* SrSn2P2 [R-3m], (0001) surface: r2SCAN+rVV10 ionization potential 3.9 eV
* tetragonal MoBaO4: DFT-HSE06 theoretical smallest valence-to-conduction band separation at the same k-point 5.59 eV, theoretical electronic band gap Eg with SOC included 5.58 eV; vs experiment: optical gap = 4.5 eV (scheelite, powder, ball-milled 5 h at 500 rpm, crystallite size 24 nm, UV-Vis absorption), optical gap = 4.3 eV (scheelite, powder, solid-state synthesis at 900 C, crystallite size 154 nm, UV-Vis absorption)
* orthorhombic Sn3NiCa [No. 65], (131)-oriented surface: DFT-r2SCAN DFT-r2SCAN adsorption energy of atomic hydrogen -0.385 eV, CO adsorption energy (r2SCAN) -1.83 eV, r2SCAN adsorption energy of H relative to that of CO 1.45 eV
* monoclinic Ga15RuSi8Te8 [No. 5]: r2SCAN+rVV10 calculated density 4.92 g/cc, formation energy with respect to competing phases 135 meV atom⁻¹, cohesion energy 3.59 eV per atom, density of states at the Fermi level 0.06 per eV per atom
* NbW4 [C2/m]: RPBE O adsorption energy (RPBE) -1.80 eV, relative adsorption energy Ead(O) − Ead(CO) at the RPBE level 0.11 eV
* orthorhombic Ag2S [No. 63], (021)-oriented surface: r2SCAN+rVV10 (remark: perhaps lowered by a distortion) specific surface energy 0.5 J/m^2
* orthorhombic GeSb3S6 [No. 36], (110)-oriented surface: r2SCAN+rVV10 specific surface energy 0.3 J/m^2
* orthorhombic Bi2S3 [No. 62], Ni_i: the study of a defect (r2SCAN+rVV10, against HSE06's band edges) formation energy of the defect with the Fermi level at mid-gap, under growth conditions that favour it 0.15 eV, energy to form the interstitial from its elemental reservoir at a mid-gap Fermi level -0.13 eV
* NbWSeS3 [Pm]: r2SCAN+D4 calculated density 6.39 g/cc, formation energy with respect to competing phases 26 meV atom⁻¹, density of states at the Fermi level 0.37 per eV per atom
* NdAsTe [Pnma]: r2SCANh (remark: 4f moments left out) net spin moment 0.0 μB per atom
* monoclinic Ga2CuAgTe2Se2 [No. 5]: r2SCAN+rVV10 mean atomic volume 26 A^3/atom
* SrSnGeO5 [P-1]: G0W0 with spin-orbit coupling theoretical band gap 5.1 eV